Simulation summary

| formula | symmetry | case | functional | remark | result |
|---|---|---|---|---|---|
| Nb2MoAu | Fm-3m | - | HSE06 | - | average volume per atom 17.1 Å^3/atom |
| RbGaIn2Cl6 | R3 | - | mBEEF | doubtful: it includes the strain energy of another functional's geometry | ΔH_f -1.29 eV/atom |
| B2 CoGa | Pm-3m | +2.25% [001]/[110] shear strain | HSE06 | without LO-TO splitting | highest optical phonon frequency at Γ 256 cm⁻¹ |
| NiCr2SnO6 | R3 | - | r²SCAN | without LO-TO splitting | highest optical phonon frequency at Γ 651 cm⁻¹ |
| NiPt2 | I4/mmm | - | HSE06 | without LO-TO splitting | highest optical phonon frequency at Γ 243 cm⁻¹ |
| OsOI2 | Immm | - | r²SCAN+D3(BJ) | - | DOS within ~0.2 eV of E_F 0.360 states/eV per atom; average band velocity magnitude at E_F 5.946 10⁵ m/s |
| galena (lead sulphide) | - | -1% isotropic strain within the (111) plane | PBEsol | - | lowest optical phonon frequency at Γ (imaginary shown as negative) 71.06 cm⁻¹ |
| ordered Hf0.5Zr0.5RuSb | P-4m2 | -1.2% strain applied along the [110] axis | r²SCAN | - | average volume per atom 20.7 Å^3/atom |
| FrK4Br5 | Immm | +2.4% strain applied along the [010] axis | HLE16 | - | computed band-gap energy 6.25 eV |
| PtRu | R-3m | on the lattice of PtCu | PBEsol | - | phonon-limited in-plane resistivity ρ_ab at 300 K 8.471 uOhm cm; c-axis ρ_e-ph at 300 K 7.069 uOhm cm; electron-phonon coupling strength λ 0.526; electron mean free path at 300 K 5.595 nm |
| Cd4Hg2STe5 | P3m1 | - | HSE06 | - | computed lowest direct band-gap energy E_dir 0.386 eV; directionally averaged hole effective mass (harmonic mean) 0.141 m₀ |
| Hf3MoC4 | Pmmm | - | r²SCAN | - | DOS within ~0.2 eV of E_F 0.354 states/eV per atom |
| OsRuSe4 | P21/c | - | HSE12 | - | computed band-gap energy 1.04 eV |
| KCoS2 | R3m | - | r²SCAN+rVV10 | - | m_e* 0.55 m₀ |
| Y5ScSe3S3 | Cm | - | HSE06 | - | ΔH_f -2.08 eV/atom |
| Cu2GeTe3 (copper germanium telluride) | Imm2 | uniaxially strained by -2.25% along [001], zero transverse strain | PBEsol | without LO-TO splitting | highest optical phonon frequency at Γ 223 cm⁻¹ |
| WPd4 | I4/m | - | r²SCAN | - | electron-phonon resistivity at 300 K 26.4 uOhm cm |
| zinc-blende CdTe | F-43m | +1.6% uniaxial strain along [110] | PBEsol | - | total energy per atom referenced to zero strain 0.993 meV atom⁻¹; σ (uniaxial, tension positive) 0.626 GPa |
| Cd2SnSiP4 | I-42m | - | r²SCAN+SOC | doubtful | m_e* 0.11 m₀ |
| Sn4BN3 | Pm-3m | - | HSE06 | without LO-TO splitting | highest optical phonon frequency at Γ 543 cm⁻¹ |
| ordered W0.625Mo0.375 | Pm | - | MACE-MPA-0 (machine-learned potential) | - | bulk modulus 268 GPa |
| GaNbO4 (gallium orthoniobate) | I-4 | - | BLYP | - | computed band-gap energy 4.38 eV |
| PtPO2F6 | Cmmm | - | rVV10 | without LO-TO splitting | highest optical phonon frequency at Γ 1436 cm⁻¹ |
| ordered AlP0.75As0.25 | P-4m2 | - | revTPSS | - | directionally averaged hole effective mass (harmonic mean) 0.351 m₀ |
| Bi3SbO2Se4 | Cm | - | HSE06 | doubtful: it includes the strain energy of another functional's geometry | Bi2OSe2–Sb2OSe2 mixing energy (Cmc21 endmembers as reference) -18.86 meV atom⁻¹ |
| Lu2S3 (lutetium(III) sulfide) | P21/m | - | r²SCAN | - | highest phonon frequency at q = 0 for the cell used in the calculation 329.3 cm⁻¹ |
| KNa2VO4 | I-42m | at 5 GPa | HSE06 | without LO-TO splitting | highest optical phonon frequency at Γ 879 cm⁻¹ |
| TaCu2 | Fmmm | - | HSE06 | - | computed band-gap energy 0.00 eV |
| Li5CdCu4 | Cmmm | - | r²SCAN | - | average volume per atom 14.3 Å^3/atom |
| CsBeBrCl2 | Cc | uniaxially strained by +2.4% along [100], zero transverse strain | PBEsol | - | lowest optical phonon frequency at Γ (imaginary shown as negative) 35.75 cm⁻¹; ε_∞ (isotropic average) 2.646; orientationally averaged refractive index in the long-wavelength limit 1.627 |
| BaSrCuO2Se | I4/mmm | - | r²SCAN | - | density 5.811 g cm⁻³; mean NN distance 2.432 Å; a-axis lattice constant 5.615 Å; length of lattice vector c 14.48 Å; mean Ba–neighbor distance (4 nearest neighbors) 2.712 Å; mean Sr–neighbor distance (4 nearest neighbors) 2.604 Å |
| Y2HfO5 | C2/c | - | PBEsol | - | ΔH_f -3.58 eV/atom |